When InGaZnO4 (space group R3m) doped with 1.4×10²¹ cm⁻³ Se on 11.1% of the Ga sites (Ga and Zn ordered into separate layers, periodic C_1h impurity centers in the neutral charge state, lattice vectors from r2SCAN before doping, SOC off) is calculated with LAK on r2SCAN geometries (remark: not checked against measurements; another form is close in energy, and other methods may prefer it), the magnetic moment per dopant is 1 μB, the magnetic moment on Se is 0.44 μB and the magnetic moment on Se's neighbors is 0.27 μB.
We ran HSE06 on r2SCAN+rVV10 geometries on 2H-MoS2 (P63/mmc) with Cl on 2.08% of the S sites (7.7×10²⁰ cm⁻³) (bulk layered crystal, periodic array of neutral dopants, at the undoped r2SCAN+rVV10 lattice, site symmetry m, no spin-orbit coupling) (remark: not checked against measurements; another form is close in energy, and other methods may prefer it) and found that its magnetic moment per dopant is 1 μB, its magnetic moment on Cl is 0.07 μB and its magnetic moment on Cl's neighbors is 0.94 μB.
When InP (F-43m) with Zr on 3.12% of the In sites (6.1×10²⁰ cm⁻³) (periodic array of neutral dopants, at the undoped r2SCAN+rVV10 lattice, site symmetry -42m, no spin-orbit coupling) is calculated with LAK on r2SCAN geometries (remark: not checked against measurements; another form is close in energy, and other methods may prefer it), the magnetic moment per dopant is 1 μB, the magnetic moment on Zr is 0.55 μB and the magnetic moment on Zr's neighbors is -0.05 μB.
When heavily Pb-doped In2O3 (Ia-3) with 3.12% substitution on the In sublattice (9.5×10²⁰ cm⁻³) (neutral dopants periodically arranged on sites of symmetry 2 with 6-fold oxygen coordination, undoped lattice constants from r2SCAN, SOC omitted) is calculated with LAK on r2SCAN geometries (remark: not checked against measurements; another form is close in energy, and other methods may prefer it; its carriers are neither clearly free nor bound), the magnetic moment per dopant is 0.48 μB, the magnetic moment on Pb is 0.14 μB and the magnetic moment on Pb's neighbors is 0.24 μB.
We ran r2SCAN on Si-substituted cubic BN (F-43m) ([Si] = 5.3×10²¹ cm⁻³, 6.25% of N sites) (ordered doping, neutral -43m-symmetry centers, lattice parameters constrained to undoped r2SCAN values, excluding spin-orbit coupling) (remark: not checked against measurements; another form is close in energy, and other methods may prefer it; its carriers are neither clearly free nor bound) and found that its magnetic moment per dopant is 0.99 μB, its magnetic moment on Si is 0.21 μB and its magnetic moment on Si's neighbors is 0.27 μB.
When Te-site-doped 2H-MoTe2 (P63/mmc) with an atomic ratio P/(Te + P) of 1% (2.6×10²⁰ cm⁻³) (layered bulk, neutral dopants in a periodic supercell, undoped r2SCAN+rVV10 lattice parameters, without SOC) is calculated with TASK on r2SCAN+rVV10 geometries (remark: not checked against measurements), the magnetic moment per dopant is 0.99 μB, the magnetic moment on P is 0.18 μB and the magnetic moment on P's neighbors is 0.22 μB.
When α-Ga2O3 (R-3c) doped with Mo on 3.12% of the Ga sites (1.3×10²¹ cm⁻³) (periodically repeated neutral dopants, lattice constants fixed at the undoped r2SCAN values, no SOC) is calculated with TASK on r2SCAN geometries (remark: not checked against measurements), the magnetic moment per dopant is 3 μB, the magnetic moment on Mo is 2.61 μB and the magnetic moment on Mo's neighbors is 0.00 μB.
We ran r2SCAN on r2SCAN+rVV10 geometries on Mo-site-doped 2H-MoTe2 (P63/mmc) with an atomic ratio V/(Mo + V) of 3.12% (4.1×10²⁰ cm⁻³) (layered bulk, neutral dopants in a periodic supercell, undoped r2SCAN+rVV10 lattice parameters, without SOC) (remark: not checked against measurements; the moment in the relaxation may come from a coarse k-mesh) and found that its magnetic moment per dopant is 0.12 μB.
When hexagonal GaN (P63mc) with Hg substituting for 2.78% of the Ga atoms (1.2×10²¹ cm⁻³) (periodically repeated neutral dopants, lattice constants fixed at the undoped r2SCAN values, no SOC) is calculated with HSE06 on r2SCAN geometries (remark: not checked against measurements), the magnetic moment per dopant is 1 μB, the magnetic moment on Hg is 0.07 μB and the magnetic moment on Hg's neighbors is 0.53 μB.
When AlP (F-43m) at 6.25% Ge occupancy of the Al site (1.5×10²¹ Ge atoms per cm³) (periodically repeated neutral dopants, lattice constants fixed at the undoped r2SCAN values, no SOC) is calculated with TASK on r2SCAN geometries (remark: not checked against measurements; its carriers are neither clearly free nor bound), the magnetic moment per dopant is 0.86 μB, the magnetic moment on Ge is 0.17 μB and the magnetic moment on Ge's neighbors is 0.19 μB.
When MgZnO2 (Pmc21) with Mo on 6.25% of the Zn sites (1.3×10²¹ cm⁻³) (ordered alloy, periodic array of neutral dopants, at the undoped r2SCAN lattice, site symmetry 1, no spin-orbit coupling) is calculated with TASK on r2SCAN geometries (remark: not checked against measurements; another form is close in energy, and other methods may prefer it), the magnetic moment per dopant is 4 μB, the magnetic moment on Mo is 2.97 μB and the magnetic moment on Mo's neighbors is 0.16 μB.
We ran LAK on r2SCAN geometries on ZnO (P63mc) with Nb on 1.39% of the Zn sites (5.9×10²⁰ cm⁻³) (periodic array of neutral dopants, at the undoped r2SCAN lattice, site symmetry m, no spin-orbit coupling) (remark: not checked against measurements; another form is close in energy, and other methods may prefer it) and found that its magnetic moment per dopant is 1.07 μB, its magnetic moment on Nb is 0.80 μB and its magnetic moment on Nb's neighbors is 0.05 μB.
We ran LAK on r2SCAN geometries on ZnO (P63mc) with Mn on 1.39% of the Zn sites (5.9×10²⁰ cm⁻³) (periodic array of neutral dopants, at the undoped r2SCAN lattice, no spin-orbit coupling) (remark: not checked against measurements) and found that its magnetic moment per dopant is 5 μB, its magnetic moment on Mn is 4.43 μB and its magnetic moment on Mn's neighbors is 0.23 μB.
When vanadium-doped 2H-MoTe2 (P63/mmc) at a doping concentration of 1.6×10²¹ cm⁻³ (12.5% of Mo sites) (layered bulk, neutral dopants in a periodic supercell, undoped r2SCAN+rVV10 lattice parameters, without SOC) is calculated with TASK on r2SCAN+rVV10 geometries (remark: not checked against measurements; its carriers are neither clearly free nor bound), the magnetic moment per dopant is 0.99 μB, the magnetic moment on V is 1.37 μB and the magnetic moment on V's neighbors is -0.48 μB.
When hexagonal GaN (P63mc) with Ti substituting for 2.78% of the Ga atoms (1.2×10²¹ cm⁻³) (supercell with periodic neutral dopants, lattice constants from r2SCAN for the undoped host, m site, no spin-orbit) is calculated with TASK on r2SCAN geometries (remark: not checked against measurements; another form is close in energy, and other methods may prefer it; dopant states pin the Fermi level, so the carrier count is an estimate), the magnetic moment per dopant is 0.94 μB, the magnetic moment on Ti is 0.81 μB and the magnetic moment on Ti's neighbors is -0.07 μB.
We ran LAK on r2SCAN geometries on tetragonal SnO2 (P42/mnm) with 4.17% of the Sn atoms replaced by Mn (1.1×10²¹ cm⁻³) (periodically repeated neutral dopants, lattice constants fixed at the undoped r2SCAN values, no SOC) (remark: not checked against measurements) and found that its magnetic moment per dopant is 3 μB, its magnetic moment on Mn is 2.93 μB and its magnetic moment on Mn's neighbors is -0.04 μB.
We ran TASK on r2SCAN+rVV10 geometries on Mo-site-doped 2H-MoSe2 (P63/mmc) with an atomic ratio Sn/(Mo + Sn) of 4.17% (6.7×10²⁰ cm⁻³) (layered bulk, neutral dopants in a periodic supercell, undoped r2SCAN+rVV10 lattice parameters, without SOC) (remark: not checked against measurements) and found that its magnetic moment per dopant is 2 μB, its magnetic moment on Sn is 0.01 μB and its magnetic moment on Sn's neighbors is -0.03 μB.
When the F-43m AlP host with silicon incorporated at 1.56% of the phosphorus lattice positions (3.8×10²⁰ cm⁻³) (ordered doping, neutral -43m-symmetry centers, lattice parameters constrained to undoped r2SCAN values, excluding spin-orbit coupling) is calculated with r2SCAN (remark: not checked against measurements; another form is close in energy, and other methods may prefer it; its carriers are neither clearly free nor bound), the magnetic moment per dopant is 0.97 μB, the magnetic moment on Si is 0.12 μB and the magnetic moment on Si's neighbors is 0.06 μB.
We ran HSE06 on r2SCAN geometries on Zn2SnO4 (P4122) with 25% Mo substitution for Sn (3.1×10²¹ cm⁻³) (periodically repeated neutral dopants, lattice constants fixed at the undoped r2SCAN values, no SOC) (remark: not checked against measurements) and found that its magnetic moment per dopant is 2 μB, its magnetic moment on Mo is 1.71 μB and its magnetic moment on Mo's neighbors is 0.07 μB.